DFT results

| formula | system | functional | remark | shortest Cu–Cu bond length [Å] | max. Cu-Cu bond distance [Å] | r(Cu_surf–O_ads) [Å] |
|---|---|---|---|---|---|---|
| adsorbate-free Cu(111) | surface Cu atom (bonded to 9 Cu, and to O of the adsorbate; 0.1 Å above the adsorbate-free surface's top heavy atom; one of 4 alike) beside the adsorbed product of the step O2 → O* + O* (O2 dissociates at its O-O bond), θ = 1.14 nm⁻² | r2SCAN+rVV10 | the product may have lower forms | 2.46 | 2.70 | 1.87 |